Formula & Symmetry & System & Functional & Strain energy [meV per atom] & Mean in-plane normal stress in the tension-positive convention [GPa] \\
\hline
Sc$_2$NiAs & Amm2, no. 38 & (001) biaxial strain, ε = -1% & PET-OMat-S (machine-learned potential) & 2.337 & -2.081 \\